Calculated properties

nitratine (NaNO3) (R-3c), neutral N interstitial, 30-atom cell by r2SCAN -> net spin moment of the cell 1 μB, largest spin moment on one atom 0.212 μB
Na$_{2}$LiN$_{3}$O$_{6}$ (Cm, No. 8), Va$_\text{O}^{0}$ defect (site 1 of 2), 24 atoms per supercell by RPBE -> net spin moment of the cell 2 μB, largest spin moment on one atom 1.308 μB
Sc$_{2}$GaAlN$_{4}$ (I$\bar{4}$, No. 82), Pb$_\text{Sc}$ defect (site 2 of 2), x_Pb = 25% by PBE (remark: doubtful) -> net spin moment of the cell 0.180 μB, largest spin moment on one atom 0.032 μB
SnSi$_{4}$ (Cm, No. 8), Al$_\text{Sn}$ defect (site 2 of 2), 1 of 6 replaced by PBEsol (remark: doubtful) -> net spin moment of the cell 0.154 μB, largest spin moment on one atom 0.012 μB
MgZn$_{3}$O$_{4}$ (P3m1, No. 156), Va$_\text{Zn}^{0}$ defect (site 1 of 3), 32 atoms per supercell by r2SCAN -> net spin moment of the cell 1.902 μB, largest spin moment on one atom 0.389 μB
CaCl2 (R-3m), S substituting for Cl, 1 in 32 by r2SCAN+rVV10 -> net spin moment of the cell 1 μB, largest spin moment on one atom 0.642 μB
LiNa$_{2}$CuSe$_{2}$ (P$\bar{6}$m2, No. 187), Cl$_\text{Se}$ defect (next to 3 Li), x_Cl = 12.5% by PBE+D3(BJ) (remark: doubtful) -> net spin moment of the cell 0.000 μB, largest spin moment on one atom 0.000 μB
α-quartz beryllium difluoride (P3$_{1}$21, No. 152), Ga$_\text{Be}$ defect, 1 of 9 replaced by LDA -> net spin moment of the cell 1 μB, largest spin moment on one atom 0.425 μB